{"compound": "monoclinic Ir2Pt2GeSi3", "space_group": "Pm", "system": "biaxially strained by +1% in the (001) plane", "method": "DFT (PBE)", "density of states within about 0.2 eV of the Fermi level [states/eV per atom]": 0.156, "energy relative to the unstrained cell [meV/atom]": 2.876, "mean in-plane stress, positive in tension [GPa]": 3.037}